compound & system & functional & calculated maximum gap around the Fermi energy [eV] & calculated energy separation between the highest filled and lowest empty states [eV] & experimental value \\
\hline
wurtzite AlN & neutral native aluminum interstitial, 36-atom cell & PBE+D3 & 1.741 & 0.000 & undoped AlN (2H, P63mc): band gap = 6.2 eV (300 K) \\